DFT results

* α-cristobalite SiO2(101) with 4.9 single silanols per nm², reaction Zr-O-H* + Hf(NMe2)4 → Zr-O-Hf(NMe2)3* + HNMe2 (next cycle's ligand exchange; following O-H* + ZrCl4 → O-ZrCl3* + HCl and then O-ZrCl3* + H2O → O-ZrCl2(OH)* + HCl and then O-ZrCl2(OH)* + H2O → O-ZrCl(OH)2* + HCl and then O-ZrCl(OH)2* + H2O → O-Zr(OH)3* + HCl; the grafted Zr is bonded to one O and one OH of the surface), 1.63 nm² cell: transition-state theory on ωB97M-V//r²SCAN+rVV10 (remark: r2SCAN+rVV10 missed its lab check on barriers; a lower path may exist; the products lie above the transition state) log₁₀ of the first-order rate constant for reaction from the adsorbed state, in s⁻¹, at 100 °C 9.6, log₁₀ of the first-order rate constant for reaction from the adsorbed state, in s⁻¹, at 200 °C 10.2, log₁₀ of the first-order rate constant for reaction from the adsorbed state, in s⁻¹, at 300 °C 10.6, log₁₀ of the first-order rate constant for reaction from the adsorbed state, in s⁻¹, at 400 °C 10.9